bare Co(0001) slab, surface Co atom (bonded to 9 Co, and to Al of the adsorbate; level with the adsorbate-free surface's top heavy atom; one of 3 alike) beside reacted AlMeCl2 (split into CH3Al (on Co) and 2 × Cl (on Co)), surface coverage 1.19 nm⁻² by r²SCAN ΔSCF on r²SCAN+rVV10 geometries (remark: its lab check passed, but had no case like this; other products may be lower; about the mean of a spin-split line) → Co 2p3/2 CLS relative to the substrate component -0.03 eV, Co 2p3/2 initial-state shift vs. the substrate line -0.11 eV, Co 2p3/2 core-level shift from the substrate line (final-state part only) 0.08 eV